Simulation summary

At the r²SCAN+U level, InVO3 in P4mm shows a mass density of 5.46 g/cm^3, an energy above the convex hull of competing phases of 291 meV per atom and a density of states at the Fermi energy of 0.17 per eV per atom.

According to DFT (r2SCAN), Sr₂CoRh in R3m has a mass density of 4.54 g/cm^3, an energy above the convex hull of competing phases of 49 meV per atom, an E_coh per atom of 3.54 eV per atom and a density of states at the Fermi energy of 0.68 per eV per atom.

According to r²SCAN+U, orthorhombic FeAlO₃ has a mass density of 4.39 g/cm^3 and an energy above the convex hull of competing phases of 21 meV per atom.

At the r²SCAN+rVV10 level, SiTe₃ in Pna2₁ shows a mass density of 4.97 g/cm^3, an energy above the convex hull of competing phases of 12 meV per atom and an E_coh per atom of 3.13 eV per atom.

According to optB86b-vdW, Ga2GeSi2Te3 in R3m has a mass density of 4.97 g/cm^3, an energy above the convex hull of competing phases of 41 meV per atom and a density of states at the Fermi energy of 0.08 per eV per atom.

According to r²SCAN+rVV10, Nb₃Rh₂As₂ in P-3 has a mass density of 9.27 g/cm^3, an energy above the convex hull of competing phases of 140 meV per atom, an E_coh per atom of 6.01 eV per atom and a density of states at the Fermi energy of 0.43 per eV per atom.

At the r²SCAN+rVV10 level, WNi3P4 in Pca21 shows a mass density of 7.81 g/cm^3, an energy above the convex hull of competing phases of 66 meV per atom, an E_coh per atom of 5.11 eV per atom and a density of states at the Fermi energy of 0.33 per eV per atom.

At the r²SCAN+U level, CrGeMoO6 in P-421m shows a mass density of 5.73 g/cm^3 and an energy above the convex hull of competing phases of 18 meV per atom.